First-principles data

[r²SCAN] Zn1 Zr5 [P4/mmm, no. 123]: formation energy = -0.07 eV per atom